Mg3PdGa3Sn2 (P-62m) by PBEsol -> a 7.197 Å, cell parameter along the c axis 4.012 Å, calculated density 5.775 g/cm3, mean nearest-neighbor separation 2.683 Å
AuPt2La6 (P-31m, trigonal) by PET-OMat-S (machine-learned potential) (remark: without LO-TO splitting) -> maximum zone-center phonon frequency (no LO-TO splitting) 126 cm⁻¹